- BPS4 (space group I222, no. 23): PBEsol+D3 (remark: doubtful: it includes the strain energy of another functional's geometry) formation energy -0.38 eV/atom
- Hg2SSe (space group Cm, no. 8): DFT (PBEsol) K0 54 GPa